rock-salt RbF, neutral fluorine vacancy (V$_{\mathrm{F}}$), neutral, unpaired electrons: 1 by RPA+ on r2SCAN's orbitals (remark: not checked against measurements) -> E$_{form}$ vs. ½ F$_2$(g) 6.42 eV
monoclinic ZrO$_2$, neutral oxygen vacancy (V$_{\mathrm{O}}$) (on the site with bonds of Zr 2.05, Zr 2.07, Zr 2.16 Å), neutral by CCSD(T) embedded in RPA+ (remark: this method missed its lab check) -> E$_{form}$ vs. ½ O$_2$(g) 6.90 eV